Simulation summary

gaseous ZrBr3 (name: zirconium tribromide) was studied in ωB97M-V//ωB97X-D3(BJ), where its energy change of the cation on relaxation from the neutral geometry equals -0.19 eV.

Within optB88-vdW//rev-vdW-DF2, Ti(N(CH3)2)2Cp adsorbed on N/Ti-terminated TiN(100) (remark: the same calculation in rev-vdW-DF2 missed its lab check) is found to have an E<sub>form</sub> using solid Ti and CH<sub>4</sub>, NH<sub>3</sub> and H<sub>2</sub> gases as references of 5.18 eV.